Simulation summary

When Hacac adsorbed on Al/Cu-terminated θ-CuAl2(101) (Hacac: acetylacetone (enol)) is calculated with r2SCAN+rVV10//rev-vdW-DF2 (remark: the same calculation in rev-vdW-DF2 missed its lab check), the E_ads (negative if bound) is -1.42 eV and the formation energy referenced to gas-phase CH4, H2O and H2 is 4.60 eV.
We ran RPBE//rev-vdW-DF2 on Ru(dmbd)(CO)3 adsorbed on Al-terminated RuAl(100) precovered with 1.2 dmbd per nm² (1.61 nm² cell, dmbd: 2,3-dimethylbutadiene) (remark: the same calculation in rev-vdW-DF2 missed its lab check on clean surfaces) and found that its E_ads (negative if bound) is 0.23 eV.
We ran HSE06-D3//r2SCAN+rVV10 on NH2 adsorbate on hydroxylated α-phase Al2O3(1-102) with surface densities of 4.1 nm⁻² terminal OH and 4.1 nm⁻² bridging OH (intact molecule, surface coverage 0.82 nm^-2) (remark: not checked against measurements) and found that its adsorption energy E_ads (negative = exothermic) is -1.65 eV.
We ran RPBE-D3//r2SCAN+rVV10 on SiMe3Cl adsorbed on hydroxylated monoclinic ZrO2(-111), with 2.3 terminal OH, 2.3 bridging OH and 2.3 H2O per nm² (intact molecule, surface coverage 0.75 nm^-2) (remark: not checked against measurements; at best metastable, as a reacted form is lower in r2SCAN+rVV10) and found that its adsorption energy E_ads (negative = exothermic) is -0.57 eV.
We ran rev-vdW-DF2 on Al(CH3CH(CH2)CH3)3 adsorbed on Al/Ni-terminated NiAl(110) precovered with 3.0 (EtCp) per nm² (A = 1.64 nm²) (remark: this method missed its lab check on clean surfaces) and found that its E_ads (negative if bound) is -0.87 eV.
We ran optB88-vdW//rev-vdW-DF2 on the CH3F adsorbate on Rh(100) (remark: the same calculation in rev-vdW-DF2 missed its lab check) and found that its E_ads (negative if bound) is -0.30 eV and its formation energy referenced to gas-phase CH4, HF and H2 is 0.77 eV.
When GaEt3 adsorbed on hydroxylated monoclinic HfO2(001), with 7.6 bridging OH per nm² (coverage 0.95 per nm², intact) is calculated with rev-vdW-DF2//r2SCAN+rVV10 (remark: not checked against measurements), the adsorption energy E_ads (negative = exothermic) is -1.06 eV.
When SiH3CH3 adsorbed on Si-terminated Mo3Si(110) precovered with 8.9 Cl per nm² (1.35 nm² cell) is calculated with RPBE//rev-vdW-DF2 (remark: the same calculation in rev-vdW-DF2 missed its lab check on clean surfaces), the E_ads (negative if bound) is 0.06 eV.
When Al(CH3)2Cl_ad on the CoAl(110) facet terminated by both Al and Co and already bearing CH2CHCH2 at a surface density of 3.3 nm⁻² (A = 0.91 nm²) is calculated with r2SCAN+rVV10//rev-vdW-DF2 (remark: the same calculation in rev-vdW-DF2 missed its lab check on clean surfaces; the slab's lower magnetic state isn't used), the E_ads (negative if bound) is -1.83 eV.
We ran HSE06-D3//r2SCAN+rVV10 on SiMe3(NMe2) adsorbed on α-cristobalite SiO2(101) with 4.9 Si-H per nm² (intact molecule, surface coverage 0.61 nm^-2) (remark: not checked against measurements) and found that its adsorption energy E_ads (negative = exothermic) is -0.52 eV.
When pyridine adsorbed on AlN(0001), with three F for every four top Al atoms (coverage 1.00 per nm², intact) is calculated with ωB97M-V//r2SCAN+rVV10 (remark: not checked against measurements; the slab has an unscreened polarization field; a bond of the surface opens), the adsorption energy E_ads (negative = exothermic) is -2.28 eV.
When the CF3CHO adsorbate on Ir(100) is calculated with rev-vdW-DF2 (remark: this method missed its lab check), the E_ads (negative if bound) is -1.42 eV and the formation energy (gas-phase reference states: H2O, CH4, HF, H2) is 3.38 eV.